DFT results

Compound & Symmetry & Case & Method & Remark & Result \\
\hline
dissociation of adsorbed Si3H8 into adsorbed SiH3SiH2 and SiH3 on the Co/Si-terminated CoSi(100) surface bearing 2.6 acetylacetonate (acac) per nm² & - & 1.56 nm² cell, acac: acetylacetonate & harmonic transition-state theory on optB88-vdW//rev-vdW-DF2 & the same calculation in rev-vdW-DF2 missed its lab check on clean surfaces' barriers; an adsorbate has partly split; it may split as it lands & log10 of the forward rate constant in s⁻¹ (200 °C) 1.3; log10 of the forward rate constant in s⁻¹ (300 °C) 3.3; log10 of the forward rate constant in s⁻¹ (400 °C) 4.7 \\
EtNH2 adsorbed on bare monoclinic ZrO2(-111) & - & undissociated, 0.75 molecules/nm² & r2SCAN+rVV10 & - & deformation energy of the surface 0.28 eV; deformation energy of the adsorbate 0.04 eV; interaction energy of the deformed adsorbate and surface -1.89 eV; nonlocal dispersion term of the adsorption energy -0.31 eV \\
slab model of the orthorhombic Pca21 Hf0.5Zr0.5O2 (011) surface (free-standing, 8 cation layers) & - & each surface takes up 3 O as peroxide per 37 Å² cell, polar direction c, Hf and Zr ordered in alternate layers & r2SCAN+rVV10 & not checked against measurements & change from the bulk in the spacing between cation layers 1 and 2 (counted from the polarization's positive face) -11.9 %; change from the bulk in the spacing between cation layers 2 and 3 (counted from the polarization's positive face) 8.4 %; change from the bulk in the spacing between cation layers 3 and 4 (counted from the polarization's positive face) -4.0 %; change from the bulk in the spacing between cation layers 4 and 5 (counted from the polarization's positive face) 4.0 %; change from the bulk in the spacing between cation layers 5 and 6 (counted from the polarization's positive face) -2.0 %; change from the bulk in the spacing between cation layers 6 and 7 (counted from the polarization's positive face) 8.3 % \\
aqueous Si-O bond scission in Si(CH3)(OH)2-OSiH3 (low-k OSG cluster model) by 2 HF & - & 3 additional explicit water molecules, 1 M preassociated etchant, associative pathway & LC-ωPBE-D3(BJ)/SMD//B3LYP-D4 & this method missed its lab check & Gibbs energy of the reactant complex relative to the separated reactants (25 °C) 23.9 kJ/mol \\
stibnite (antimony trisulfide) & - & beryllium substitutional on antimony (Be(Sb)), Wyckoff 4c, CN = 6 (S), d_avg = 2.84 Å & hybrid DFT (HSE06) & - & distance from the Be atom to its nearest neighbour, S (charge +1) 2.08 Å; displacement of the Be atom from the lattice site (charge +1) 0.70 Å; distance from the Be atom to its nearest neighbour, S (charge -1) 2.02 Å; displacement of the Be atom from the lattice site (charge -1) 1.09 Å \\
amorphous indium gallium oxide with an atomic In:Ga ratio of 1:2 & - & O atom (neighbours Ga at 1.85 Å (which has 5 O), Ga at 1.85 Å (4 O), Ga at 1.98 Å (5 O)), pristine structure from quench run 2, 1 eV line broadening, absolute energy scale set by the measured peak of ZnO & r2SCAN with a full core hole & not checked against measurements; a learned potential made the glass & peak cross-section of the O K-edge absorption (1st of 3 peaks) 1.23 Mb; peak cross-section of the O K-edge absorption (2nd of 3 peaks) 1.03 Mb; peak cross-section of the O K-edge absorption (3rd of 3 peaks) 0.69 Mb \\
monoclinic hafnium oxide & #14 & vacancy–carbon complex (V(O)–C(O)), at O sites with 4 Hf neighbors (average 2.20 Å) and 4 Hf neighbors (average 2.20 Å), spin moment 1 μB in the -1 charge state and 0 μB in the -2 charge state, with the -1 charge state in a metastable structure & DFT (r2SCAN) & the host also self-traps holes; such energies were too low in their lab check & vertical emission energy if radiative (hole capture at charge -2) 2.78 eV; vertical photoionization energy (hole release from charge -1) 4.44 eV \\
bare (0001)-oriented cobalt surface & - & surface Co atom (bonded to 9 Co, and to Si of the adsorbate; level with the adsorbate-free surface's top heavy atom; one of 3 alike) beside the adsorbed product of the step SiHMe3 → SiMe3* + H*, coverage = 1.19/nm2 & RPBE ΔSCF on r2SCAN+rVV10 geometries & its lab check passed, but had no case like this; its calibration, in a metal, may not carry over; the product may have lower forms; about the mean of a spin-split line & core-level Co 2p3/2 binding energy (from the Fermi level, calibrated to one measured line) 778.17 eV \\
a single Mn adatom at a close-packed step of Ir(100) & - & - & transition-state theory on r2SCAN+rVV10 & this method missed its lab check on barriers & rate per path of hopping on the terrace (25 °C) 0.93 s⁻¹; rate per path of hopping on the terrace (100 °C) 310 s⁻¹; rate per path of hopping on the terrace (250 °C) 240000 s⁻¹; rate per path of hopping on the terrace (400 °C) 9.5e+06 s⁻¹ \\
Ge (germanium) & #227 & tellurium impurity on a germanium site at a pure-edge Lomer dislocation, Burgers vector 1/2⟨110⟩, line along ⟨110⟩, glide plane (001), core structure: 5/7 ring, one defect per 16.1 Å of line & DFT (r2SCAN) & this method missed its lab check in Si; the clean dislocation would itself be charged; the crystal between the cell's cores is strongly sheared & binding energy to the dislocation (positive if they attract, Fermi level 12% of the way up the gap, charge +1 at the core and +2 in the bulk) 0.83 eV \\
amorphous indium zinc oxide with an atomic In:Zn ratio of 1:3 & - & O atom (bonded to 4 Zn; to 5 Zn without the defect; 2.19 Å from the defect) at an O vacancy (charge +2; the missing O was bonded to 4 Zn; nearest metals Zn at 1.9 Å, Zn at 2.1 Å, Zn at 2.4 Å, Zn at 2.9 Å and Zn at 2.9 Å) & HSE06 on r2SCAN geometries & such values missed their lab check; a learned potential made the glass & quadrupole coupling C_Q of ¹⁷O 2.81 MHz \\
surface reaction CH3CH(CH3)OH* → CH3C(CH3)OH* + H* over Ru(0001) at a chd coverage of 1.9 per nm² & - & 1.59 nm² cell, chd: 1,3-cyclohexadiene & rev-vdW-DF2 & this method missed its lab check on clean surfaces' barriers & activation barrier from the adsorbed reactant 0.86 eV \\
α-cristobalite SiO2(101) with 4.9 single silanols per nm² & - & O atom (in F4HO2W; bonded to O and W) of the adsorbed product of the step O-WF5* + H2O2 → O-WF4(OOH)* + HF (earlier: WF6 binds at O-H and loses F as HF), coverage 0.61 per nm² & HSE06 ΔSCF on r2SCAN+rVV10 geometries & not checked against measurements; the product may have lower forms; less sure, as electrons probably drifted into a level that the hole pulls down & core-level O 1s binding-energy shift (relative to O bonded to H and O in gaseous H2O2) -1.42 eV \\
AlInP2 & #115 & arsenic substitutional on aluminum (As(Al)) & hybrid DFT (HSE06) & - & transition level above valence band (+2/+1) 0.72 eV; transition level below conduction band (+2/+1) 1.55 eV; transition level above valence band (+1/0) 1.06 eV; transition level below conduction band (+1/0) 1.20 eV; transition level above valence band (0/-1) 2.09 eV; transition level below conduction band (0/-1) 0.18 eV \\
the W vacancy on Si-terminated C11b WSi2(101) & - & ideal cut, lowest-energy termination & RPBE & the same calculation in r2SCAN missed its lab check on pure metals' adatoms; a lower path may exist; a lower form of the defect may exist; may depend on the cell's size; may not be converged with the cell's size; uses lower magnetic states in which it wasn't relaxed; this ideal face wouldn't be stable in equilibrium & migration barrier (along [010]) 2.75 eV; activation energy of diffusion, formation plus migration (along [010], stoichiometric crystal at 300 °C) 3.82 eV; saddle-point energy relative to the unreconstructed defect (along [010]) 2.75 eV; migration barrier (across [010]) 3.58 eV; activation energy of diffusion, formation plus migration (across [010], stoichiometric crystal at 300 °C) 4.65 eV; saddle-point energy relative to the unreconstructed defect (across [010]) 3.58 eV \\
cubic zinc sulfide & - & phosphorus substitutional on zinc (P(Zn)) & DD-RSH-CAM & a charge may not be stable & lowest stable charge -3 e \\